First-principles data

HfZrS2Se2 (P2/m)
functional: rev-vdW-DF2
G_VRH: 25.26 GPa
Hill-averaged Young's modulus: 61.33 GPa
Poisson's ratio ν_H in the Hill approximation: 0.214

PbH3Br (Cmc2_1)
functional: DFT-LDA
G_VRH: 4.68 GPa
Hill-averaged Young's modulus: 12.91 GPa
Poisson's ratio ν_H in the Hill approximation: 0.379

ordered Sn0.5Ge0.0625Si0.4375 (P-4)
functional: PET-OMat-S (machine-learned potential)
G_VRH: 32.82 GPa
Hill-averaged Young's modulus: 81.33 GPa
elastic stiffness coefficient c11: 84.86 GPa
elastic stiffness coefficient c12: 35.78 GPa
elastic stiffness coefficient c13: 36.46 GPa
elastic stiffness coefficient c33: 80.55 GPa

ZrFeCoGa (F-43m)
functional: DFT (r2SCAN)
G_VRH: 110.5 GPa
Hill-averaged Young's modulus: 277.1 GPa
elastic stiffness coefficient c11: 330.1 GPa
elastic stiffness coefficient c12: 116.4 GPa
elastic stiffness coefficient c44: 113.1 GPa
Poisson's ratio ν_H in the Hill approximation: 0.254

La2PtNi (Pmc2_1)
functional: PET-OMat-S (machine-learned potential)
G_VRH: 12.92 GPa
Hill-averaged Young's modulus: 36.45 GPa
Poisson's ratio ν_H in the Hill approximation: 0.411
longitudinal sound velocity v_l (polycrystalline): 3.060 km/s
isotropic aggregate V_S: 1.192 km/s
Debye temperature (elastic): 139.0 K

antiperovskite Sr3SnO (Pm-3m)
functional: DFT-LDA
G_VRH: 43.52 GPa
Hill-averaged Young's modulus: 103.6 GPa
elastic stiffness coefficient c11: 111.7 GPa
elastic stiffness coefficient c12: 27.78 GPa
elastic stiffness coefficient c44: 44.58 GPa
Poisson's ratio ν_H in the Hill approximation: 0.190

Bi4As2Se3 (P-3m1)
functional: MACE-MPA-0+D3(BJ) (machine-learned potential)
G_VRH: 16.98 GPa
Hill-averaged Young's modulus: 44.95 GPa
elastic stiffness coefficient c11: 75.35 GPa
elastic stiffness coefficient c12: 32.65 GPa
elastic stiffness coefficient c13: 33.25 GPa
elastic stiffness coefficient c33: 46.09 GPa

Hf2Nb2Ge3 (C2/m)
functional: PET-MAD-S 1.6 (machine-learned potential)
G_VRH: 72.95 GPa
Hill-averaged Young's modulus: 186.2 GPa
Poisson's ratio ν_H in the Hill approximation: 0.276
longitudinal sound velocity v_l (polycrystalline): 4.869 km/s
isotropic aggregate V_S: 2.708 km/s
Debye temperature (elastic): 341.7 K

WHf2Si2C5 (R3m)
functional: PET-OMAD-S (machine-learned potential)
G_VRH: 56.94 GPa
Hill-averaged Young's modulus: 154.8 GPa
elastic stiffness coefficient c11: 290.9 GPa
elastic stiffness coefficient c12: 113.6 GPa
elastic stiffness coefficient c13: 124.6 GPa
elastic stiffness coefficient c33: 350.2 GPa

Cd3Hg2S4Se (I-4m2)
functional: Stillinger-Weber (force field)
G_VRH: 31.97 GPa
Hill-averaged Young's modulus: 81.53 GPa
elastic stiffness coefficient c11: 106.2 GPa
elastic stiffness coefficient c12: 31.28 GPa
elastic stiffness coefficient c13: 43.27 GPa
elastic stiffness coefficient c33: 95.73 GPa

SrAg6As2 (P4/mmm)
functional: PET-MAD-S 1.6 (machine-learned potential)
G_VRH: 22.06 GPa
Hill-averaged Young's modulus: 59.81 GPa
elastic stiffness coefficient c11: 98.78 GPa
elastic stiffness coefficient c12: 43.55 GPa
elastic stiffness coefficient c13: 61.67 GPa
elastic stiffness coefficient c33: 93.10 GPa

CrPtF6 (P-1)
functional: DFT (PBEsol)
G_VRH: 26.31 GPa
Hill-averaged Young's modulus: 65.43 GPa
highest phonon frequency at q = 0 for the cell used in the calculation: 562.8 cm⁻¹
Poisson's ratio ν_H in the Hill approximation: 0.243
longitudinal sound velocity v_l (polycrystalline): 3.569 km/s
isotropic aggregate V_S: 2.078 km/s

W2Ru5Pt (Amm2)
functional: PET-OMat-S (machine-learned potential)
G_VRH: 150.0 GPa
Hill-averaged Young's modulus: 382.7 GPa
Poisson's ratio ν_H in the Hill approximation: 0.276
longitudinal sound velocity v_l (polycrystalline): 5.623 km/s
isotropic aggregate V_S: 3.129 km/s
Debye temperature (elastic): 425.7 K

In4Hf2WO12 (P1)
functional: PET-MAD-S 1.6 (machine-learned potential)
G_VRH: 74.42 GPa
Hill-averaged Young's modulus: 197.2 GPa
Poisson's ratio ν_H in the Hill approximation: 0.325
longitudinal sound velocity v_l (polycrystalline): 5.754 km/s
isotropic aggregate V_S: 2.933 km/s
Debye temperature (elastic): 426.9 K

Fe6Co2PdNi (P4mm)
functional: MACE-MPA-0 (machine-learned potential)
G_VRH: 73.65 GPa
Hill-averaged Young's modulus: 195.3 GPa
elastic stiffness coefficient c11: 244.0 GPa
elastic stiffness coefficient c12: 142.6 GPa
elastic stiffness coefficient c13: 170.2 GPa
elastic stiffness coefficient c33: 230.5 GPa

Li3SbTe4 (Cmmm)
functional: PET-MAD-S 1.6 (machine-learned potential)
G_VRH: 19.76 GPa
Hill-averaged Young's modulus: 50.03 GPa
Poisson's ratio ν_H in the Hill approximation: 0.266
longitudinal sound velocity v_l (polycrystalline): 3.417 km/s
isotropic aggregate V_S: 1.931 km/s
Debye temperature (elastic): 217.0 K

Cs2InCl5 (P4/mmm)
functional: PET-OMat-S (machine-learned potential)
G_VRH: 4.81 GPa
Hill-averaged Young's modulus: 12.39 GPa
elastic stiffness coefficient c11: 16.51 GPa
elastic stiffness coefficient c12: 1.82 GPa
elastic stiffness coefficient c13: 5.60 GPa
elastic stiffness coefficient c33: 36.61 GPa

InSbS (C2/m)
functional: rev-vdW-DF2
G_VRH: 10.23 GPa
Hill-averaged Young's modulus: 25.86 GPa
Poisson's ratio ν_H in the Hill approximation: 0.265

Pb2LaTaO6 (R-3)
functional: DFT (PBEsol)
G_VRH: 41.06 GPa
Hill-averaged Young's modulus: 109.0 GPa
elastic stiffness coefficient c11: 174.9 GPa
elastic stiffness coefficient c12: 102.3 GPa
elastic stiffness coefficient c13: 68.07 GPa

VMnNi2 (I4/mmm)
functional: MACE-MPA-0 (machine-learned potential)
G_VRH: 96.09 GPa
Hill-averaged Young's modulus: 242.1 GPa
elastic stiffness coefficient c11: 199.1 GPa
elastic stiffness coefficient c12: 122.0 GPa
elastic stiffness coefficient c13: 135.8 GPa
elastic stiffness coefficient c33: 412.7 GPa

Ca2LuAgTe4 (P2/m)
functional: DFT (PBEsol)
G_VRH: 23.11 GPa
Hill-averaged Young's modulus: 59.88 GPa
Poisson's ratio ν_H in the Hill approximation: 0.296
longitudinal sound velocity v_l (polycrystalline): 3.573 km/s
isotropic aggregate V_S: 1.924 km/s

NaCaLaBr6 (P3), on the lattice of NaPbLaBr6
functional: DFT (r2SCAN)
G_VRH: 12.28 GPa
Hill-averaged Young's modulus: 32.38 GPa
elastic stiffness coefficient c11: 43.45 GPa
elastic stiffness coefficient c12: 18.64 GPa
elastic stiffness coefficient c13: 26.13 GPa

Fe6IrSi (R-3m)
functional: PET-OMat-S (machine-learned potential)
G_VRH: 74.12 GPa
Hill-averaged Young's modulus: 191.6 GPa
elastic stiffness coefficient c11: 292.9 GPa
elastic stiffness coefficient c12: 98.12 GPa
elastic stiffness coefficient c13: 74.24 GPa
elastic stiffness coefficient c33: 307.4 GPa

MnFe3 (P6_3/mmc)
functional: MEAM (force field)
G_VRH: 44.55 GPa
Hill-averaged Young's modulus: 122.3 GPa
elastic stiffness coefficient c11: 227.0 GPa
elastic stiffness coefficient c12: 144.4 GPa
elastic stiffness coefficient c13: 114.7 GPa
elastic stiffness coefficient c33: 239.0 GPa

ordered Ga0.2Al0.8P (I-4m2)
functional: MACE-MPA-0 (machine-learned potential)
G_VRH: 43.68 GPa
Hill-averaged Young's modulus: 113.2 GPa
elastic stiffness coefficient c11: 162.1 GPa
elastic stiffness coefficient c12: 40.42 GPa
elastic stiffness coefficient c13: 74.76 GPa
elastic stiffness coefficient c33: 128.7 GPa

TiMoSiC3 (P3m1)
functional: PET-OMat-S (machine-learned potential)
G_VRH: 60.40 GPa
Hill-averaged Young's modulus: 163.5 GPa
elastic stiffness coefficient c11: 280.5 GPa
elastic stiffness coefficient c12: 120.7 GPa
elastic stiffness coefficient c13: 139.5 GPa
elastic stiffness coefficient c33: 322.4 GPa

BaSrCo2Rh4In8 (P2/m)
functional: PET-OMat-S (machine-learned potential)
G_VRH: 27.79 GPa
Hill-averaged Young's modulus: 72.19 GPa
Poisson's ratio ν_H in the Hill approximation: 0.299
longitudinal sound velocity v_l (polycrystalline): 3.513 km/s
isotropic aggregate V_S: 1.881 km/s
Debye temperature (elastic): 222.9 K

TaV2C2 (Cmc2_1)
functional: SevenNet-l3i5 (machine-learned potential)
G_VRH: 92.72 GPa
Hill-averaged Young's modulus: 250.1 GPa
Poisson's ratio ν_H in the Hill approximation: 0.348
longitudinal sound velocity v_l (polycrystalline): 6.474 km/s
isotropic aggregate V_S: 3.122 km/s
Debye temperature (elastic): 473.9 K

Mo3Co2Cu3 (R32), on the lattice of Mo3Rh2Cu3
functional: MACE-MPA-0 (machine-learned potential)
G_VRH: 55.76 GPa
Hill-averaged Young's modulus: 146.1 GPa
elastic stiffness coefficient c11: 186.2 GPa
elastic stiffness coefficient c12: 79.78 GPa
elastic stiffness coefficient c13: 99.50 GPa
elastic stiffness coefficient c33: 236.8 GPa

K2HgSnS4 (C2)
functional: MACE-MPA-0 (machine-learned potential)
G_VRH: 8.37 GPa
Hill-averaged Young's modulus: 21.88 GPa
Poisson's ratio ν_H in the Hill approximation: 0.307
longitudinal sound velocity v_l (polycrystalline): 2.836 km/s
isotropic aggregate V_S: 1.497 km/s
Debye temperature (elastic): 161.8 K

MoC (F-43m)
functional: MACE-MPA-0 (machine-learned potential)
G_VRH: 13.54 GPa
Hill-averaged Young's modulus: 39.47 GPa
energy per atom referenced to the WC-type structure: 487.4 meV atom⁻¹
Poisson's ratio ν_H in the Hill approximation: 0.457
longitudinal sound velocity v_l (polycrystalline): 4.936 km/s
isotropic aggregate V_S: 1.385 km/s
experimental value: MoC (phase not stated): Poisson's ratio 0.2038 (298 K, sample density 7.60 g/cm3, not fully dense)

Cd3Zn2STe4 (Cm)
functional: DFT (r2SCAN)
G_VRH: 18.49 GPa
Hill-averaged Young's modulus: 49.02 GPa
Poisson's ratio ν_H in the Hill approximation: 0.326
longitudinal sound velocity v_l (polycrystalline): 3.592 km/s
isotropic aggregate V_S: 1.827 km/s